{"compound": "ordered GeSe₀.₇₅S₀.₂₅", "space_group": "P1̄", "system": "substitutional palladium on the germanium site (Pd_{Ge}), ordered alloy, 2i site coordinated by 1 S and 2 Se, mean distance 2.53 Å", "method": "DD-RSH-CAM", "remark": "this charge state isn't settled", "nearest-neighbour distance dNN of Pd (neighbour: S), charge +1 [angstrom]": 2.51, "displacement of Pd from the lattice site in charge state +1 [angstrom]": 0.84, "nearest-neighbour distance dNN of Pd (neighbour: Se), charge 0 [angstrom]": 2.44, "displacement of Pd from the lattice site in charge state 0 [angstrom]": 1.29, "nearest-neighbour distance dNN of Pd (neighbour: S), charge -1 [angstrom]": 2.50, "displacement of Pd from the lattice site in charge state -1 [angstrom]": 1.27}